Simulation summary

When a complex of H in an interstitial position and a Fe-on-Ga substitution in beta-gallium(III) oxide (charge +1, spin 5/2, on the Ga site with 6 O at a mean 2.00 Å, about Cs symmetry, nucleus: Ga with 6 O at 1.93 to 2.08 Å, 3.06 Å from the atom with the most spin, mean of 2 alike) is calculated with r2SCAN on HSE06 geometries (remark: the isotropic part lacks core polarization; in a test radical the isotropic part was over 25% off the all-electron value), the isotropic hyperfine parameter a(⁶⁹Ga) is 4.91 MHz and the axial hyperfine coupling constant b of ⁶⁹Ga (with A∥ = a + 2b) is 0.75 MHz.

We ran r2SCAN on HSE06 geometries on a complex of a vacancy on the Ga sublattice and an O-on-N substitution in gallium(III) nitride (charge +1, spin 3/2, about Cs symmetry, nucleus: Ga with 4 N at 1.93 to 1.94 Å, 1.94 Å from the atom with the most spin, mean of 2 alike) (remark: a state with opposed spins is lower; the ground state is unsure; the isotropic part lacks core polarization; in a test radical the isotropic part was over 25% off the all-electron value) and found that its isotropic hyperfine parameter a(⁶⁹Ga) is -35.0 MHz and its axial hyperfine coupling constant b of ⁶⁹Ga (with A∥ = a + 2b) is 1.04 MHz.

We ran HSE06 on a complex of a native O interstitial and an Al-on-Zn substitution in IGZO (P2/m) (Ga and Zn ordered in rows, charge 0, spin 1/2, about C1 symmetry, nucleus: Ga with 4 O at 1.82 to 1.91 Å, 3.43 Å from the atom with the most spin) (remark: this charge is never the stable one; the isotropic part lacks core polarization) and found that its isotropic hyperfine parameter a(⁶⁹Ga) is -41.0 MHz and its axial hyperfine coupling constant b of ⁶⁹Ga (with A∥ = a + 2b) is 3.30 MHz.

We ran r2SCAN on HSE06 geometries on As on Ga's site in zinc-blende GaAs (F-43m) (charge +1, spin 1/2, about Td symmetry, nucleus: Ga with 4 As at 2.45 to 2.46 Å, 6.13 Å from the atom with the most spin, mean of 12 alike) (remark: the isotropic part lacks core polarization; in a test radical the isotropic part was over 25% off the all-electron value) and found that its isotropic hyperfine parameter a(⁶⁹Ga) is 21.5 MHz and its axial hyperfine coupling constant b of ⁶⁹Ga (with A∥ = a + 2b) is 1.12 MHz.